First-principles data

* CsAu$_{3}$SnSi$_{2}$Te$_{6}$ (space group P3), (11-20) surface plane: r²SCAN+rVV10 (remark: perhaps lowered by a distortion) surface energy 0.26 J/m²
* Li$_{2}$SiS$_{3}$ (space group Cmc2$_{1}$): r²SCAN+rVV10 density 1.98 g/cm³, energy above competing phases -14 meV/atom, cohesive energy 4.09 eV/atom [experiment: density = 1.97 g/cm³ (equilibrium orthorhombic, calculated from lattice parameters)]
* LiBiSe$_{2}$ (space group R-3m), temperature: 300, bands: hse06, carriers: holes, doping: 19: perturbation theory (r²SCAN) electronic permittivity, as AMSET was given it 10.6
* V2FeNiGe2 (space group P-4m2), temperature: 300: Boltzmann equation in r²SCAN mean lattice thermal conductivity in r2SCAN at 300 K 24.5 W/(m K), lattice thermal conductivity in its worst direction at 300 K by the Boltzmann equation in r2SCAN 21.62 W/(m K), ratio of the best direction's lattice thermal conductivity to the worst's at 300 K by the Boltzmann equation in r2SCAN 1.20, mean width of the phonons, as a share of their frequency, at 300 K by the Boltzmann equation in r2SCAN 0.39 %, share of the lattice thermal conductivity that is tunnelling between modes at 300 K by the Boltzmann equation in r2SCAN 0.52 %